Relaxed structures from a DFT study of an O vacancy in amorphous InGaZnO4 of low density (4.75 g/cm³)

They can include metastable forms and reference structures, such as a clean host or a free molecule. Learned potentials proposed many of the starting structures, and made any amorphous part.

A periodic cell (Ga24In24O95Zn24, charge +2), relaxed in HSE06:
167
Lattice="13.9776 0 0 0 13.9776 0 0 0 13.9776" pbc="T T T"
In 5.888 4.084 0.037
In 0.55 4.401 0.01
O 13.105 10.187 0.106
Zn 8.569 12.678 0.093
O 2.109 1.37 0.204
O 12.885 3.008 0.163
Zn 3.937 0.571 0.349
O 13.24 0.335 0.408
O 2.304 5.699 0.357
O 10.519 12.703 0.364
Ga 10.53 8.011 0.616
O 10.081 9.798 0.597
O 10.841 5.221 0.818
O 8.753 7.434 0.828
Ga 9.018 5.634 0.998
In 11.604 11.059 1.209
O 7.478 11.56 1.225
In 5.257 7.488 1.303
O 6.236 9.233 1.423
O 0.251 7.587 1.537
In 8.269 9.527 1.473
Ga 12.912 1.764 1.557
Zn 10.52 3.453 1.636
Ga 1.999 7.021 1.576
O 3.352 8.294 1.609
In 0.854 12.1 1.76
O 0.193 4.717 2.036
O 4.145 11.383 1.978
O 4.574 0.711 2.071
O 5.787 3.612 2.067
Ga 5.92 10.99 2.072
Zn 1.886 1.336 2.24
O 11.196 7.503 2.264
O 1.299 10.166 2.263
O 12.891 12.352 2.38
In 12.79 6.247 2.53
Ga 3.079 9.928 2.531
O 2.849 3.002 2.553
O 11.531 2.281 2.703
O 8.812 4.754 2.678
O 1.976 13.481 2.666
O 0.168 1.938 2.87
Ga 4.621 2.399 2.86
O 5.626 6.398 3.039
Ga 1.708 4.314 3.086
O 2.408 6.081 3.14
O 11.925 10.037 3.118
Zn 3.802 13.137 3.078
Zn 6.875 4.731 3.224
Zn 13.953 9.128 3.347
O 8.883 9.571 3.453
O 6.134 10.791 3.919
Ga 4.045 6.032 3.995
In 10.737 8.6 4.026
Ga 12.637 11.532 4.013
In 12.972 2.965 4.23
O 12.042 4.872 4.173
O 13.313 7.443 4.213
O 3.371 9.742 4.308
In 9.97 5.038 4.436
O 5.126 2.096 4.568
O 0.767 4.204 4.708
Ga 7.659 10.153 4.687
O 3.715 4.445 4.819
O 13.966 10.6 4.797
O 11.427 12.506 4.947
O 4.149 12.961 4.93
O 9.862 6.963 4.98
Zn 6.255 7.102 5.141
O 6.765 5.131 5.187
Zn 13.62 5.9 5.275
O 4.366 7.099 5.41
In 4.563 11.034 5.409
Zn 11.658 0.202 5.582
Zn 5.305 3.677 5.597
Zn 4.973 0.521 5.661
Zn 3.04 8.4 5.666
O 7.255 8.625 5.699
O 8.26 11.589 5.686
O 9.291 3.666 5.792
O 12.477 1.848 5.916
Zn 10.159 11.401 5.892
Zn 2.222 4.447 5.957
O 10.448 9.458 6.02
O 6.829 0.393 6.253
Zn 0.187 9.87 6.476
In 8.995 7.985 6.588
O 1.456 8.306 6.789
Ga 7.257 12.664 6.789
Zn 9.761 2.234 6.859
In 7.705 4.454 6.99
O 3.855 9.662 7.049
O 0.186 5.504 7.065
O 5.787 11.603 7.106
O 10.598 0.602 7.298
O 5.896 3.476 7.477
O 8.649 6.145 7.597
O 4.527 1.186 7.697
O 2.576 4.184 7.776
O 12.957 9.029 7.79
O 10.507 11.714 7.776
O 1.216 10.869 8.024
In 6.736 1.345 8.108
In 12.422 1.61 8.083
Ga 2.346 9.344 8.144
Zn 4.027 3.054 8.214
In 13.833 7.2 8.243
O 8.41 2.748 8.301
In 11.081 9.796 8.304
O 8.004 13.394 8.341
Ga 0.856 4.283 8.353
Zn 4.814 10.725 8.396
Ga 9.799 13.235 8.453
O 0.212 2.604 8.64
O 9.639 8.35 8.599
O 11.809 6.452 8.81
Ga 9.936 6.545 8.9
O 11.197 3.046 8.985
O 13.357 0.046 9.07
O 2.66 13.472 9.332
Ga 4.117 0.616 9.419
O 1.241 8.401 9.459
Zn 13.879 10.009 9.46
Ga 2.086 11.755 9.456
O 3.39 10.424 9.587
In 1.141 1.008 9.711
Ga 9.465 3.34 9.735
O 0.166 5.347 9.715
In 12.06 4.741 9.927
O 12.107 10.589 9.928
O 5.87 0.745 9.996
O 3.101 2.107 9.954
O 9.761 5.127 10.046
O 10.491 13.536 10.088
In 12.377 12.601 10.253
O 0.667 11.576 10.581
O 8.962 2.461 11.247
Zn 2.051 8.154 11.206
Zn 1.084 5.492 11.408
Zn 9.577 0.507 11.498
O 2.8 6.463 11.538
O 1.181 0.938 11.726
O 11.739 4.172 11.861
In 6.356 0.754 12.026
In 2.876 2.309 12.162
O 11.351 0.985 12.274
O 1.439 3.801 12.26
O 12.728 12.519 12.27
O 0.982 9.114 12.394
O 4.361 0.702 12.518
O 8.088 13.723 12.526
In 0.286 11.084 12.578
O 4.199 3.858 12.801
Ga 11.555 2.679 12.889
O 13.77 6.069 12.89
Ga 8.516 3.103 12.967
Ga 3.545 5.585 12.966
O 6.836 2.417 13.131
Zn 11.786 5.671 13.083
O 11.578 7.587 13.205
Ga 0.885 0.24 13.363
Ga 11.806 13.595 13.399
In 13.571 8.16 13.583
O 1.328 12.464 13.736
O 7.96 4.711 13.775
O 5.154 6.125 13.801
O 9.99 2.654 13.928

A periodic cell (Ga24In24O95Zn24, charge +2), relaxed in r2SCAN:
167
Lattice="13.9776 0 0 0 13.9776 0 0 0 13.9776" pbc="T T T"
In 5.918 4.116 0.034
In 0.586 4.354 0.014
O 13.108 10.201 0.108
Zn 8.588 12.669 0.093
O 2.068 1.443 0.19
O 12.921 2.962 0.161
O 13.249 0.294 0.38
Zn 3.908 0.675 0.371
O 2.321 5.694 0.383
O 10.522 12.736 0.376
Ga 10.521 8.066 0.526
O 10.061 9.849 0.522
O 8.766 7.43 0.803
O 10.934 5.202 0.905
Ga 9.072 5.637 1.019
In 11.598 11.083 1.214
In 5.272 7.499 1.311
O 7.522 11.576 1.252
O 6.263 9.245 1.43
In 8.305 9.522 1.519
Ga 12.908 1.709 1.552
Ga 1.992 7.038 1.582
O 0.235 7.606 1.595
O 3.356 8.309 1.606
Zn 10.491 3.412 1.671
In 0.864 12.136 1.709
O 0.185 4.702 2.034
O 4.183 11.423 1.961
O 4.613 0.79 2.066
O 5.782 3.674 2.072
Ga 5.952 11.006 2.065
Zn 1.894 1.36 2.241
O 11.22 7.575 2.157
O 1.309 10.183 2.179
O 12.913 12.384 2.392
In 12.668 6.154 2.458
Ga 3.084 9.972 2.489
O 2.847 3.026 2.58
O 2.047 13.495 2.609
O 11.518 2.217 2.695
O 8.814 4.702 2.656
O 0.163 1.878 2.869
Ga 4.633 2.462 2.881
Zn 3.872 13.19 3.038
Ga 1.699 4.343 3.111
O 5.63 6.42 3.062
O 11.96 10.03 3.08
O 2.379 6.124 3.166
Zn 13.922 9.077 3.204
Zn 6.878 4.744 3.25
O 8.972 9.56 3.483
O 6.191 10.784 3.91
Ga 4.028 6.082 4.009
In 10.875 8.51 4.034
Ga 12.7 11.496 4
In 12.964 2.918 4.228
O 11.981 4.808 4.181
O 13.104 7.43 4.196
O 3.376 9.835 4.274
In 9.897 4.905 4.497
O 5.227 2.201 4.581
O 0.714 4.216 4.696
Ga 7.717 10.145 4.684
O 0.049 10.505 4.73
O 3.648 4.506 4.854
O 9.842 6.888 4.893
O 4.387 13.086 4.855
O 11.48 12.433 4.965
Zn 6.275 7.129 5.123
O 6.764 5.166 5.201
Zn 13.51 5.883 5.246
O 4.384 7.168 5.407
In 4.614 11.114 5.353
Zn 11.667 0.149 5.558
Zn 5.239 3.788 5.644
Zn 3.07 8.489 5.619
Zn 5.172 0.629 5.657
O 9.111 3.407 5.663
O 7.277 8.639 5.712
O 8.306 11.612 5.673
O 12.529 1.754 5.896
Zn 10.207 11.339 5.888
Zn 2.128 4.599 5.986
O 10.498 9.399 6.017
O 7.217 0.591 6.255
Zn 9.025 1.66 6.417
Zn 0.192 9.816 6.427
In 9.027 7.907 6.533
O 1.522 8.312 6.77
Ga 7.344 12.718 6.769
In 7.714 4.356 6.98
O 0.275 5.501 7.002
O 3.894 9.775 6.997
O 5.778 11.809 7.064
O 10.437 0.538 7.167
O 5.838 3.523 7.502
O 8.787 6.012 7.481
O 4.666 1.109 7.666
O 2.568 4.138 7.765
O 12.986 8.985 7.756
O 10.473 11.655 7.789
In 12.259 1.609 8.015
O 1.19 10.871 7.971
Ga 2.388 9.392 8.109
Zn 4.047 3.052 8.207
In 13.893 7.174 8.234
In 6.756 1.301 8.279
O 8.371 2.682 8.299
In 11.088 9.723 8.284
Zn 4.787 10.915 8.335
Ga 0.856 4.255 8.354
Ga 9.785 13.204 8.431
O 7.961 13.334 8.419
O 0.096 2.634 8.639
O 9.641 8.265 8.562
O 11.854 6.387 8.762
Ga 9.981 6.466 8.851
O 13.288 0.045 8.978
O 11.217 2.977 9.131
O 2.593 13.517 9.222
Ga 4.087 0.592 9.382
O 1.29 8.433 9.439
Zn 13.887 9.988 9.429
Ga 2.034 11.798 9.388
O 3.394 10.522 9.526
In 1.056 1.034 9.648
Ga 9.463 3.289 9.693
O 0.207 5.378 9.701
O 3.111 2.121 9.874
In 12.091 4.703 9.95
O 12.114 10.539 9.908
O 9.767 5.084 10.029
O 10.489 13.562 10.05
O 5.809 0.681 10.069
In 12.37 12.576 10.191
O 0.629 11.613 10.531
O 8.92 2.44 11.231
Zn 2.031 8.144 11.198
Zn 1.084 5.525 11.416
Zn 9.579 0.515 11.476
O 2.807 6.477 11.547
O 1.2 0.941 11.671
O 11.768 4.191 11.904
In 6.347 0.74 12.095
In 2.888 2.332 12.102
O 11.357 0.993 12.242
O 1.429 3.809 12.21
O 12.675 12.487 12.227
O 0.971 9.125 12.372
O 4.332 0.727 12.54
In 0.267 11.097 12.543
O 8.11 13.72 12.534
O 4.206 3.873 12.794
Ga 11.577 2.674 12.895
O 13.805 6.076 12.93
Ga 8.535 3.106 12.956
Ga 3.555 5.601 12.977
Zn 11.824 5.671 13.117
O 11.584 7.581 13.144
O 6.852 2.42 13.175
Ga 0.893 0.271 13.325
Ga 11.799 13.592 13.363
In 13.576 8.171 13.602
O 1.344 12.49 13.675
O 8.016 4.727 13.767
O 5.173 6.145 13.79
O 10.009 2.662 13.93

A periodic cell (Ga24In24O95Zn24, charge +2), relaxed in HSE06:
167
Lattice="13.9776 0 0 0 13.9776 0 0 0 13.9776" pbc="T T T"
In 5.91 4.117 0.015
In 0.577 4.385 0.011
O 12.912 2.989 0.145
O 13.096 10.186 0.065
Zn 8.603 12.654 0.102
O 2.063 1.421 0.207
O 13.246 0.328 0.381
Zn 3.879 0.642 0.405
O 2.314 5.723 0.357
O 10.545 12.708 0.364
Ga 10.524 8.049 0.521
O 10.065 9.829 0.529
O 8.77 7.423 0.788
O 10.907 5.199 0.868
Ga 9.063 5.63 0.993
In 11.613 11.056 1.192
In 5.258 7.508 1.279
O 7.524 11.558 1.254
O 6.263 9.239 1.408
Ga 12.903 1.749 1.54
In 8.3 9.508 1.493
Ga 1.987 7.055 1.564
O 0.231 7.615 1.563
O 3.357 8.32 1.619
Zn 10.45 3.412 1.664
In 0.889 12.144 1.738
O 5.781 3.66 2.042
O 0.189 4.718 2.026
O 4.194 11.426 1.979
O 4.614 0.792 2.089
Ga 5.956 10.991 2.068
O 11.222 7.549 2.151
O 1.319 10.195 2.196
Zn 1.879 1.364 2.264
O 12.927 12.347 2.367
In 12.689 6.164 2.468
Ga 3.091 9.981 2.507
O 2.842 3.026 2.593
O 8.827 4.695 2.643
O 2.054 13.498 2.644
O 11.512 2.236 2.682
O 0.144 1.899 2.869
Ga 4.635 2.469 2.885
O 5.607 6.413 3.008
Ga 1.7 4.354 3.114
O 2.367 6.135 3.139
O 11.938 10.022 3.069
Zn 3.884 13.203 3.081
Zn 6.872 4.746 3.215
Zn 13.914 9.08 3.208
O 8.948 9.517 3.455
O 6.188 10.765 3.913
Ga 4.02 6.104 3.966
In 10.851 8.497 4.008
Ga 12.683 11.488 3.981
In 12.95 2.917 4.231
O 11.966 4.794 4.183
O 13.117 7.414 4.18
O 3.374 9.874 4.294
In 9.882 4.9 4.498
O 5.238 2.236 4.588
O 0.708 4.214 4.696
Ga 7.716 10.117 4.667
O 0.012 10.5 4.734
O 3.63 4.53 4.802
O 9.861 6.872 4.901
O 11.477 12.435 4.945
O 4.424 13.101 4.896
Zn 6.277 7.117 5.129
O 6.796 5.183 5.155
Zn 13.495 5.872 5.253
O 4.386 7.182 5.361
In 4.626 11.127 5.367
Zn 11.653 0.142 5.571
Zn 5.222 3.85 5.625
Zn 3.088 8.504 5.63
O 8.323 11.585 5.637
Zn 5.224 0.666 5.671
O 9.1 3.438 5.707
O 7.298 8.622 5.71
O 12.528 1.75 5.898
Zn 10.224 11.308 5.864
Zn 2.146 4.536 5.972
O 10.506 9.373 5.991
O 7.243 0.547 6.294
Zn 9.012 1.681 6.448
Zn 0.201 9.818 6.433
In 9.044 7.901 6.525
O 1.532 8.336 6.772
Ga 7.372 12.664 6.751
In 7.669 4.385 6.987
O 0.223 5.52 7.026
O 3.905 9.773 7.013
O 5.81 11.771 7.071
O 10.439 0.54 7.185
O 5.748 3.787 7.488
O 8.76 6.028 7.489
O 4.776 1.18 7.727
O 2.533 4.11 7.758
O 12.985 8.987 7.774
O 10.485 11.629 7.764
In 12.275 1.618 8.015
O 1.206 10.89 7.984
Ga 2.388 9.403 8.113
O 8.291 2.655 8.311
Zn 4.097 3.15 8.288
Ga 0.829 4.264 8.342
In 13.869 7.178 8.261
In 11.095 9.721 8.302
In 6.831 1.129 8.369
Zn 4.835 10.856 8.354
O 7.997 13.243 8.419
Ga 9.826 13.172 8.43
O 0.103 2.625 8.639
O 9.644 8.276 8.553
O 11.824 6.401 8.801
Ga 9.951 6.473 8.86
O 13.283 0.067 9.011
O 11.191 2.99 9.084
O 2.604 13.546 9.215
Ga 4.102 0.623 9.39
O 1.286 8.432 9.434
Zn 13.903 10.013 9.425
Ga 2.06 11.816 9.396
O 3.406 10.531 9.533
In 1.063 1.044 9.661
Ga 9.435 3.278 9.67
O 0.174 5.359 9.703
O 3.148 2.144 9.904
In 12.053 4.7 9.938
O 12.126 10.57 9.897
O 9.725 5.07 10.008
O 5.812 0.574 10.119
O 10.489 13.525 10.063
In 12.385 12.59 10.218
O 0.665 11.611 10.547
O 8.926 2.429 11.214
Zn 2.051 8.16 11.191
Zn 1.081 5.5 11.405
Zn 9.576 0.501 11.486
O 2.797 6.472 11.529
O 1.222 0.942 11.675
O 11.745 4.183 11.88
In 6.332 0.708 12.14
In 2.896 2.329 12.128
O 1.446 3.806 12.242
O 12.728 12.519 12.236
O 11.342 0.988 12.266
O 0.983 9.124 12.378
O 8.098 13.708 12.549
O 4.334 0.728 12.579
In 0.294 11.097 12.555
O 4.206 3.879 12.789
Ga 11.56 2.68 12.892
Ga 8.521 3.107 12.929
O 13.792 6.072 12.914
Ga 3.55 5.605 12.958
O 6.839 2.43 13.133
Zn 11.81 5.668 13.1
O 11.584 7.584 13.134
Ga 0.887 0.27 13.328
Ga 11.814 13.592 13.374
In 13.572 8.165 13.574
O 7.997 4.722 13.75
O 1.334 12.493 13.703
O 5.165 6.152 13.769
O 9.987 2.667 13.912

A periodic cell (Ga24In24O95Zn24, charge +2), relaxed in r2SCAN:
167
Lattice="13.9776 0 0 0 13.9776 0 0 0 13.9776" pbc="T T T"
O 9.979 2.707 0.021
O 2.347 1.175 0.075
In 5.873 3.994 0.052
In 13.749 8.141 0.137
Zn 4.171 0.372 0.208
O 13.383 0.334 0.289
O 12.629 3.058 0.316
O 10.602 12.745 0.324
In 0.624 4.09 0.447
O 13.393 10.248 0.418
Ga 10.635 7.962 0.539
O 10.231 9.793 0.462
O 2.23 5.568 0.634
O 13.467 5.847 0.65
O 8.817 7.502 0.728
O 10.631 5.326 0.754
Ga 8.875 5.659 1.001
O 7.57 11.551 1.006
In 11.651 11.097 1.23
In 5.381 7.455 1.376
In 8.396 9.547 1.368
Ga 13.059 1.668 1.53
Zn 11.058 3.626 1.632
O 3.447 8.24 1.561
O 6.343 9.235 1.59
In 0.944 12.002 1.683
O 4.806 0.422 1.934
Ga 2.247 6.879 1.93
O 4.242 11.371 1.925
Zn 2.027 1.362 2.039
O 0.567 2.673 2.041
Ga 6.049 11.092 1.972
O 5.957 3.419 2.066
O 0.586 7.707 2.147
O 11.398 7.719 2.204
O 12.995 12.494 2.292
O 3.185 2.86 2.464
Ga 3.338 9.848 2.529
O 1.583 10.261 2.572
O 1.969 13.546 2.561
O 8.645 5.04 2.736
In 12.886 6.391 2.703
Ga 4.884 2.086 2.757
O 11.865 2.002 2.862
Zn 3.776 13.087 3.058
O 5.752 6.551 3.201
O 12.062 10.171 3.155
Zn 6.883 4.637 3.281
O 11.832 4.708 3.297
O 2.857 5.862 3.339
O 9.096 9.754 3.338
Zn 0.088 9.284 3.496
Ga 2.362 4.03 3.55
O 6.359 11.165 3.804
Ga 12.712 11.742 3.945
In 10.894 8.668 4.047
O 4.13 9.357 4.16
In 12.867 3.117 4.393
In 9.967 4.999 4.395
O 4.833 1.7 4.512
O 0.752 4.116 4.469
Ga 4.481 5.709 4.499
O 13.08 7.705 4.514
Ga 7.901 10.476 4.518
Zn 5.847 8.05 4.557
O 0.082 10.877 4.788
O 11.442 12.675 4.823
O 3.941 12.762 4.932
O 6.062 4.675 5.029
O 10.034 6.969 5.023
O 3.411 4.227 5.154
O 8.69 3.684 5.444
In 4.818 10.991 5.353
Zn 11.849 0.324 5.495
O 7.246 8.976 5.454
O 8.422 11.881 5.588
Zn 4.994 3.112 5.695
O 4.589 7.05 5.697
Zn 3.239 8.341 5.678
O 11.314 3.829 5.801
Zn 4.622 0.299 5.857
O 13.047 1.653 5.926
Zn 10.291 11.562 5.851
O 10.361 9.586 5.976
Zn 1.708 4.59 6.097
O 6.536 0.407 6.31
In 8.844 8.042 6.394
In 13.737 7.501 6.502
O 1.561 8.549 6.524
Zn 0.301 10.463 6.536
Zn 9.802 2.598 6.577
Ga 7.334 12.799 6.74
In 7.327 4.518 6.783
Zn 11.965 5.028 7.009
O 13.947 5.436 7.011
O 3.933 9.737 6.994
O 10.631 0.876 7.11
O 5.984 11.58 7.057
O 8.347 6.193 7.41
O 5.716 3.364 7.536
O 13.02 9.16 7.496
O 4.104 1.247 7.576
O 10.706 11.868 7.719
O 2.402 4.444 7.891
In 12.446 1.696 8.024
O 1.318 10.97 8.031
In 6.801 1.468 8.06
Ga 2.46 9.437 8.126
In 11.085 9.797 8.113
O 8.415 2.913 8.165
Zn 3.749 3.134 8.187
O 8.149 13.59 8.219
Zn 4.87 10.913 8.34
Ga 9.956 13.444 8.28
O 11.512 6.21 8.372
O 9.591 8.332 8.405
Ga 0.71 4.492 8.55
O 0.171 2.738 8.716
Ga 9.664 6.504 8.702
O 13.376 0.063 8.997
O 11.213 3.191 8.975
Ga 4.063 0.701 9.347
O 1.477 8.54 9.431
Zn 13.915 9.762 9.387
O 2.63 13.527 9.416
O 3.517 10.595 9.541
Ga 2.111 11.797 9.542
Ga 9.425 3.398 9.641
In 1.106 1.073 9.671
O 5.848 0.807 9.834
O 12.175 10.471 9.767
O 3.066 2.202 9.972
O 9.63 5.223 10.025
O 13.964 5.373 9.982
O 10.631 13.651 9.951
In 11.889 4.917 10.05
In 12.443 12.512 10.126
O 0.653 11.454 10.575
O 9.057 2.534 11.222
Zn 1.884 7.996 11.179
Zn 9.694 0.568 11.374
Zn 1.171 5.123 11.402
O 1.176 0.925 11.69
O 2.606 6.335 11.769
In 6.455 0.747 11.863
O 11.845 4.31 11.994
O 11.424 1.03 12.239
In 2.898 2.236 12.181
O 12.669 12.375 12.207
O 4.465 0.617 12.366
O 8.208 13.734 12.363
O 1.327 3.679 12.545
O 0.875 8.881 12.518
In 0.244 10.925 12.552
Ga 11.467 2.731 12.883
O 4.12 3.81 12.892
O 6.855 2.389 13.041
Ga 8.532 3.128 12.993
Ga 3.44 5.512 13.198
O 11.894 7.608 13.238
Ga 1.028 0.105 13.282
Ga 11.897 13.601 13.314
Zn 11.926 5.656 13.371
O 1.403 12.322 13.632
O 7.858 4.731 13.741
O 5.084 6.04 13.94
Zn 8.686 12.706 13.92

A periodic cell (Ga24In24O95Zn24, charge +2), relaxed in HSE06:
167
Lattice="13.9776 0 0 0 13.9776 0 0 0 13.9776" pbc="T T T"
O 9.974 2.708 0.016
In 5.884 3.999 0.042
O 2.372 1.149 0.055
In 13.734 8.132 0.111
Zn 4.186 0.342 0.2
O 13.397 0.356 0.296
O 12.634 3.08 0.287
O 10.615 12.732 0.319
In 0.625 4.13 0.39
O 13.344 10.212 0.374
Ga 10.624 7.985 0.527
O 10.208 9.804 0.467
O 2.225 5.601 0.591
O 13.456 5.858 0.633
O 8.818 7.502 0.716
O 10.628 5.313 0.781
Ga 8.877 5.662 1.009
O 7.559 11.537 1.008
In 11.653 11.084 1.218
In 5.356 7.458 1.374
In 8.381 9.537 1.365
Ga 13.102 1.723 1.503
Zn 11.066 3.615 1.637
O 3.433 8.236 1.59
O 6.333 9.224 1.551
In 0.966 12.038 1.716
O 4.826 0.418 1.927
Ga 2.224 6.874 1.919
O 4.239 11.362 1.929
Zn 2.057 1.379 2.006
O 0.621 2.721 1.963
O 5.973 3.414 2.045
Ga 6.042 11.071 1.969
O 0.563 7.702 2.12
O 11.372 7.727 2.199
O 13.004 12.457 2.282
O 3.22 2.843 2.492
Ga 3.322 9.852 2.538
O 1.57 10.272 2.556
O 1.982 13.573 2.577
O 8.639 5.065 2.749
In 12.854 6.406 2.676
O 11.914 2.042 2.841
Ga 4.918 2.075 2.754
O 12.03 10.171 3.15
Zn 3.791 13.097 3.064
O 5.716 6.557 3.194
Zn 6.877 4.636 3.279
O 11.838 4.731 3.328
O 2.817 5.837 3.32
O 9.065 9.729 3.333
Ga 2.353 4.003 3.546
Zn 0.065 9.287 3.477
O 6.343 11.125 3.802
Ga 12.697 11.731 3.937
In 10.867 8.668 4.037
O 4.106 9.384 4.176
In 12.845 3.122 4.423
In 9.962 5.01 4.399
O 4.912 1.704 4.508
O 0.763 4.024 4.493
Ga 4.459 5.71 4.483
O 13.082 7.699 4.501
Ga 7.885 10.456 4.523
Zn 5.837 8.033 4.582
O 0.06 10.87 4.786
O 11.444 12.664 4.829
O 3.952 12.768 4.94
O 6.063 4.705 5.031
O 10.029 6.971 5.026
O 3.416 4.226 5.136
In 4.811 11.002 5.362
Zn 11.82 0.307 5.535
O 8.695 3.711 5.463
O 7.257 8.949 5.46
O 8.401 11.877 5.571
Zn 5.01 3.13 5.681
O 4.554 7.042 5.685
Zn 3.235 8.361 5.685
O 11.307 3.843 5.812
Zn 10.269 11.553 5.841
Zn 4.622 0.319 5.86
O 13.014 1.651 5.941
O 10.355 9.575 5.968
Zn 1.718 4.552 6.096
O 6.53 0.392 6.347
In 8.854 8.037 6.403
In 13.747 7.521 6.476
O 1.556 8.565 6.531
Zn 0.315 10.464 6.537
Zn 9.806 2.616 6.605
In 7.324 4.533 6.782
Ga 7.332 12.785 6.751
Zn 11.976 5.05 7.008
O 13.946 5.46 7.002
O 3.934 9.734 7.011
O 10.632 0.868 7.144
O 5.99 11.557 7.055
O 8.331 6.203 7.425
O 5.734 3.365 7.532
O 13.014 9.153 7.49
O 4.084 1.266 7.579
O 10.67 11.846 7.71
O 2.391 4.441 7.893
In 12.449 1.69 8.039
O 1.325 10.977 8.043
In 6.81 1.47 8.066
Ga 2.464 9.447 8.141
In 11.089 9.798 8.11
O 8.416 2.903 8.177
Zn 3.761 3.15 8.209
O 8.151 13.576 8.223
Ga 9.952 13.422 8.298
O 11.489 6.192 8.395
O 9.602 8.332 8.403
Zn 4.907 10.864 8.358
Ga 0.696 4.484 8.531
O 0.184 2.721 8.694
Ga 9.648 6.506 8.719
O 13.366 0.074 9.038
O 11.214 3.186 8.985
Ga 4.059 0.71 9.341
O 1.495 8.55 9.441
Zn 13.927 9.773 9.384
O 2.627 13.534 9.424
Ga 9.424 3.396 9.649
O 3.53 10.604 9.553
Ga 2.123 11.799 9.557
In 1.107 1.075 9.682
O 12.184 10.493 9.746
O 5.848 0.817 9.825
O 3.072 2.202 9.987
O 9.611 5.217 10.029
O 13.956 5.332 9.976
O 10.62 13.607 9.971
In 11.879 4.911 10.053
In 12.442 12.514 10.154
O 0.677 11.436 10.599
O 9.066 2.53 11.225
Zn 1.931 8.028 11.194
Zn 9.693 0.555 11.387
Zn 1.227 5.135 11.354
O 1.189 0.931 11.694
O 2.654 6.344 11.739
In 6.46 0.755 11.851
O 11.81 4.314 11.986
In 2.915 2.233 12.186
O 12.706 12.396 12.219
O 11.417 1.024 12.26
O 4.487 0.617 12.361
O 8.188 13.729 12.364
O 1.36 3.696 12.518
O 0.896 8.882 12.535
In 0.259 10.922 12.571
Ga 11.455 2.732 12.877
O 4.132 3.812 12.898
O 6.855 2.406 13.012
Ga 8.532 3.133 12.988
Ga 3.459 5.519 13.181
O 11.874 7.605 13.233
Ga 1.031 0.101 13.277
Ga 11.912 13.604 13.331
Zn 11.891 5.653 13.374
O 7.864 4.729 13.749
O 1.388 12.321 13.661
O 5.092 6.045 13.941
Zn 8.685 12.695 13.922
